## BMn$_{2}$Rh$_{6}$ in Fm$\bar{3}$m, cubic
PET-OMat-S (machine-learned potential) results
remark: without LO-TO splitting
highest Γ-point phonon frequency: 637 cm-1

## ordered Cd$_{0.8}$Zn$_{0.2}$Se$_{0.4}$Te$_{0.6}$ in R3m, rhombohedral
Stillinger-Weber (force field) results
remark: without LO-TO splitting
highest Γ-point phonon frequency: 289 cm-1

## MgLa2Zn in Fm-3m
DFT-PBEsol results
remark: without LO-TO splitting
highest Γ-point phonon frequency: 209 cm-1

## Br$_{3}$ClCs$_{2}$Hg in Immm, orthorhombic
DFT-PBEsol results
remark: without LO-TO splitting
highest Γ-point phonon frequency: 186 cm-1